DFT results

With r2SCAN+rVV10, we obtain for orthorhombic IrSbS (Pmn21, #31) a calculated E_g (direct) of 1.26 eV.

Calculations on monoclinic indium antimonate (P2/c, #13) with HSE06 hybrid DFT yield a calculated E_g (direct) of 3.02 eV and a calculated E_g^SOC of 2.95 eV.